Computed values

DD-PBE0 on HSE06 geometries predicts that Te_O in m-ZrO2 (charge -1, spin 1/2, on the O site with 3 Zr at a mean 2.09 Å, about C1 symmetry, nucleus: Te with 4 Zr at 2.60 to 2.93 Å and 5 O at 2.71 to 2.99 Å, part of the defect, 2.6 Å from the atom with the most spin) (remark: the isotropic part lacks core polarization) has a ¹²⁵Te isotropic hyperfine parameter a of 78.8 MHz and an anisotropic ¹²⁵Te hyperfine constant b (A∥ = a + 2b) of 4.54 MHz.